LDA predicts that Y2Ir2Zn intermetallic [Immm] has a density of states within about 0.2 eV of the Fermi energy of 0.498 states/eV per atom. CHGNet 0.3.0 (machine-learned potential) predicts that LaCuSnS3 [P21/m] (+1% biaxial strain in the (001) plane) has an E(ε) − E(0) of 0.423 meV/atom and an average of the two in-plane principal stresses (tension taken as positive) of 0.264 GPa. PBEsol gives lead magnesium sulfide (Pb3Mg2S5) [R-3m] (remark: without LO-TO splitting) a highest Γ-point phonon frequency of 315 1/cm. PET-MAD-S 1.6 (machine-learned potential) predicts that ScPtGa [P-62m] has a lowest optical phonon frequency at Γ (imaginary shown as negative) of 94.40 1/cm. PBEsol predicts that C1 F1 O3 Tl3 [P6_3/m] has an ε_s of 24.6. PBEsol predicts that CaLiLuIn intermetallic [F-43m] has a formation energy from the elements of -0.25 eV/atom. PET-OMAD-S (machine-learned potential) predicts that Cd2 S3 Se1 Zn2 [Amm2] has a formation energy from the elements of -0.68 eV/atom. LDA gives KMg2Cd2P3 [R-3m] a formation energy from the elements of -0.46 eV/atom. r2SCAN gives SrCaHf2N4 [P4mm] (+1.6% biaxial strain in the (001) plane) an atomic volume of 16.5 A^3/atom. PBEsol gives yttrium aluminum carbide (Y6Al2C) [Fm-3m] (at the lattice parameters of Y6Al2O) a calculated E_g of 0.00 eV. rSCAN predicts that Br1 Cl1 O4 Pb2 Sb2 [Amm2] (remark: doubtful: it includes the strain energy of another functional's geometry) has a PbSbO2Br–PbSbO2Cl mixing energy (Cmcm endmembers as reference) of 2.785 meV/atom. HSE06 gives K4AuHCl2 [P2/m] an average nearest-neighbor distance at the 6-coordinate K site of 3.191 angstrom. GW (G0W0 from r2SCAN) gives ordered Ge0.125Si0.875 [Cm] (-2.4% (001) biaxial strain, out-of-plane dimension fixed) a calculated smallest valence-to-conduction band gap at the same k-point of 1.505 eV. HSE06 gives Ti3N2 [R-3c] a formation energy from the elements of -1.57 eV/atom. PBEsol+D3 predicts that Al1 Na1 O6 Pb1 Sn1 [R3] has a calculated E_g of 1.06 eV. r2SCAN predicts that Cs1 H2 K4 Rb1 Te2 [I4/mmm] (under uniaxial strain of -4.5% in the [110] direction) has an atomic volume of 32.6 A^3/atom.